DFT results

HSE06 on r2SCAN geometries run on amorphous InGaZnO4 of low density (5.24 g/cm³), O atom (neighbours Ga at 1.84 Å (which has 3 O), Zn at 1.88 Å (4 O), In at 2.15 Å (6 O), In at 2.61 Å (7 O); 2.95 Å from the defect) at an O vacancy (charge +1; the missing O was bonded to 1 In, 2 Ga and 1 Zn; nearest metals Ga at 1.8 Å, Ga at 1.9 Å, In at 2.7 Å, Zn at 2.9 Å and Zn at 3.7 Å) (remark: not checked against measurements; a learned potential made the glass; this form is never the stable one in HSE06) finished: isotropic ¹⁷O hyperfine coupling = -48.0 MHz, principal ¹⁷O hyperfine value (smallest in size) = -36.5 MHz, principal ¹⁷O hyperfine value (middle in size) = -36.6 MHz, principal ¹⁷O hyperfine value (largest in size) = -71.1 MHz
dielectric-dependent r2SCAN hybrid on r2SCAN geometries run on silicon carbide in P63mc, No. 186, interstitial H at the core of the basal 90° Shockley partial dislocation with Si core atoms, 4H polytype, Burgers vector 1/3⟨1-100⟩, line along ⟨11-20⟩, glide plane (0001), core structure: glide set, with the single-period reconstruction, one defect per 12.3 Å of line (remark: the same calculation in r2SCAN missed its lab check in Si; the clean core has a lower form, which was corrected for) finished: binding energy to the dislocation (positive if they attract, charge +1) = 1.54 eV
RPBE run on B substituting for Si at the coincidence interface of Si-terminated CoSi2(111) with β-Si3N4(0001), one solute atom per 0.49 nm², matched at 4:1 surface cells, rotated by 0°, Si3N4 strained by -1.2% and -1.2% (remark: not checked against measurements; an idealized interface, with no sites tried inside the Si3N4) finished: segregation energy from a substitutional site in bulk CoSi2 (negative if bound) (most stable site) = -0.87 eV
RPBE//rev-vdW-DF2 run on SiH2OH on the (0001) surface of ruthenium (remark: the same calculation in rev-vdW-DF2 missed its lab check; a bond is so stretched that an adsorbate may be little more than its pieces; some starts fell apart, so it may be short-lived) finished: formation energy (against H2O(g), SiH4(g) and H2(g)) = -2.46 eV